ordered MnAs₁.₅P₂.₅ in P1 | DFT-HSE06 | ΔE_f: 0.02 eV/atom
rubidium aluminate in I4̄2d | DFT-r2SCAN | ΔE_f: -2.79 eV/atom
NaInSe₂ in I4̄2d | DFT-r2SCAN | ΔE_f: -1.00 eV/atom
GaAl₅PAs₅ in P3m1 | SCAN | ΔE_f: -0.58 eV/atom
Ga₄NAs₂Sb in I4̄ | DFT-PBEsol | ΔE_f: -0.16 eV/atom
ordered SrSi₀.₅Ge₀.₅O₃ in Fm3̄m | RPA@r2SCAN | ΔE_f: -2.78 eV/atom
Pb2CdSnTe4 in P2/m | DFT-PBEsol | ΔE_f: -0.32 eV/atom
MgHfFe₄ in F4̄3m | DFT-HSE06 (remark: doubtful: it includes the strain energy of another functional's geometry) | ΔE_f: 0.04 eV/atom
In2GaAlP3Bi in Cm | DFT-HSE06 | ΔE_f: -0.27 eV/atom
VRuAgAu in Pmmm | OFR2 (remark: doubtful) | ΔE_f: 0.17 eV/atom
ordered CaSe₀.₅Te₀.₅ in P4/mmm | LDA+SOC (remark: doubtful: it includes the strain energy of another functional's geometry) | ΔE_f: -1.84 eV/atom
Na₂AuCuSe₂ in C2/m | DFT (LDA) | ΔE_f: -0.50 eV/atom
Cu2IrAg in P4/mmm | DFT-HSE06 | ΔE_f: 0.20 eV/atom
ordered CdSnS₀.₅Se₁.₅ in P3m1 | LAK | ΔE_f: -0.52 eV/atom
AlGa₄N₃O₃ in Pmm2 | MS0 | ΔE_f: -1.32 eV/atom
BaB₂HfO₆ in R3̄ | DFT-PBEsol | ΔE_f: -3.02 eV/atom
CoPd₅ in Cmmm | DFT-HSE06 | ΔE_f: -0.25 eV/atom
LuRuZn₂ in I4/mmm | rev-vdW-DF2 | ΔE_f: -0.31 eV/atom
Ag₂AsS₃ in Imm2 | optB88-vdW | ΔE_f: -0.16 eV/atom
MoCu3 in P63/mmc | DFT-PBEsol | ΔE_f: 0.34 eV/atom
CaAu₂AlS₄ in I4̄2m | MS2 (remark: doubtful: it includes the strain energy of another functional's geometry) | ΔE_f: -0.83 eV/atom
SrInSn in P6₃mc | PET-OMat-S (machine-learned potential) | ΔE_f: -0.46 eV/atom
ScZrIn in I4mm | AM05 | ΔE_f: -0.31 eV/atom
Al₂B in R3̄m | BLYP | ΔE_f: 0.03 eV/atom
Hf2Sn in P63/mmc | PET-OMat-S (machine-learned potential) | ΔE_f: -0.28 eV/atom
Sr₂RuZnO₆ in I4/m | DFT-HSE06 | ΔE_f: -1.84 eV/atom
TaMo₂Pt in Ama2 | OFR2 (remark: doubtful: it includes the strain energy of another functional's geometry) | ΔE_f: -0.24 eV/atom
AuPdSn in P4/nmm | vdW-DF-C09 | ΔE_f: -0.27 eV/atom
Ti4C2SbP in P-6m2 | r2SCAN-L | ΔE_f: -0.93 eV/atom
Sn₂HgO₂Cl₂ in C2/m | DFT-r2SCAN (remark: doubtful: it includes the strain energy of another functional's geometry) | ΔE_f: -1.05 eV/atom
Cs₂Rb₂HFBr₂ in P2/m | DFT-r2SCAN | ΔE_f: -1.78 eV/atom
ordered HgS₀.₆Te₀.₄ in I4̄m2 | DFT-PBEsol | ΔE_f: -0.16 eV/atom